DFT results

ZrHf2S6, sheet by DFT (LDA) → E_vac − E_VBM 6.50 eV
monoclinic MgZnSi2P4 [P21, #4] by DFT (r2SCAN) → calculated electronic band gap 1.78 eV
MgSnS2 [P4/mmm], (110) surface, 8.4 Å film by DFT (PBE) → calculated electronic band gap 0.00 eV
tetragonal TiNbCuAl5 [P4/mmm, #123], Ta atom occupying a Nb lattice site, site fraction 1/4 by DFT (r2SCAN) → lattice parameter along the a axis 3.798 Å, lattice constant c 8.559 Å, average distance from the dopant site to its 12 nearest neighbors 2.829 Å, ΔV_atom/V_atom -0.011 %
monoclinic HfSnS4(100) [P21, #4], d_slab = 18.6 Å by DFT (PBE) (remark: doubtful: it includes the strain energy of another functional's geometry) → specific surface energy 0.38 J/m²
tetragonal Zr2TaC2N [I4/mmm, #139], W atom occupying a Zr lattice site, site fraction 1/10 by PET-OMat-S (machine-learned potential) → substitution energy 2.19 eV
Zn3CdCl8 [R-3m], sheet, 2 layers by HSE06@PBE → calculated electronic band gap 5.56 eV
TiTa2W3 [P2/m] by PET-OMAD-S (machine-learned potential) → formation energy from the elements -0.03 eV/atom
cubic TiGa3N4 [Pm-3m, #221] by DFT (PBE) → electronic density of states near the Fermi level (within about 0.4 eV) 0.275 states/eV per atom
trigonal AgCuCl2 [P3m1, #156] by DFT (PBE) → atomic volume 23.2 A^3/atom
Ga3AsSb2 [P3m1], (11-20) surface, 6.4 Å film by DFT (PBE) → EA 4.52 eV
hexagonal La3AgSiS7 [P63, #173], neutral Ar interstitial, supercell of 24 atoms by HSE06@PBE → calculated width of the largest electronic gap close to E_F 3.204 eV, calculated energy gap between occupied and unoccupied states 3.204 eV